## rhombohedral BaAgIn₂ [R3̄m]
DFT-r2SCAN results
interband ε2 (0.5 eV): 56
interband ε2 (0.75 eV): 34
interband ε2 (1 eV): 18
interband ε2 (1.25 eV): 13
interband ε2 (1.5 eV): 10
interband ε2 (2 eV): 8.5

## hexagonal VCoIr [P6₃/mmc]
DFT-r2SCAN results
interband ε2 (0.5 eV): 39
interband ε2 (0.75 eV): 33
interband ε2 (1 eV): 35
interband ε2 (1.25 eV): 45
interband ε2 (1.5 eV): 48
interband ε2 (2 eV): 45

## La3MgAl2O9 [P-3m1]
DFT-r2SCAN results
interband ε2 (0.5 eV): 5.7
interband ε2 (0.75 eV): 2.7
interband ε2 (1 eV): 1.7
interband ε2 (1.25 eV): 1.1
interband ε2 (1.5 eV): 0.86
interband ε2 (2 eV): 0.13

## rhombohedral Sc₂Rh₄ZnIn [R3̄m]
DFT-r2SCAN results
interband ε2 (0.5 eV): 62
interband ε2 (0.75 eV): 28
interband ε2 (1 eV): 35
interband ε2 (1.25 eV): 36
interband ε2 (1.5 eV): 28
interband ε2 (2 eV): 13

## tetragonal InSn₃ [I4/mmm]
DFT-r2SCAN results
interband ε2 (0.5 eV): 67
interband ε2 (0.75 eV): 63
interband ε2 (1 eV): 37
interband ε2 (1.25 eV): 32
interband ε2 (1.5 eV): 29
interband ε2 (2 eV): 33

## HfNb [Imma]
DFT-r2SCAN results
interband ε2 (0.5 eV): 84
interband ε2 (0.75 eV): 67
interband ε2 (1 eV): 57
interband ε2 (1.25 eV): 32
interband ε2 (1.5 eV): 22
interband ε2 (2 eV): 17

## Sr2Pd4ZnSb3 [P-4m2]
DFT-r2SCAN results
interband ε2 (0.5 eV): 53
interband ε2 (0.75 eV): 24
interband ε2 (1 eV): 21
interband ε2 (1.25 eV): 22
interband ε2 (1.5 eV): 19
interband ε2 (2 eV): 11

## orthorhombic CuTa₂Se₅ [Cmcm]
r2SCAN+rVV10 results
interband ε2 (0.5 eV): 6.1
interband ε2 (0.75 eV): 4.6
interband ε2 (1 eV): 4.3
interband ε2 (1.25 eV): 5.7
interband ε2 (1.5 eV): 7.3
interband ε2 (2 eV): 12